Calculated properties

compound  symmetry  system  functional  m$_e$* [m_e]
SnBr2  Pnma  +3% uniaxial strain along [001], other dimensions held  MS1  0.91
HfTi2Ni4Sb4  Ama2  on the lattice of HfTi2Pt4Sb4  DFT (r2SCAN)  0.78